Calculated properties

Mn15Co4Ga (P4/mmm) by DFT-r2SCAN => formation enthalpy -0.09 eV per atom
CON6 (Pnma), (101) surface by r2SCAN+rVV10 => E_surf 0.14 J m-2
Rb3ErF6 (Fm-3m) by r2SCAN+rVV10 => atomic volume 21.1 Å³/atom
Ag2AlBS4 (I-4) by DFT-r2SCAN => formation enthalpy -0.61 eV per atom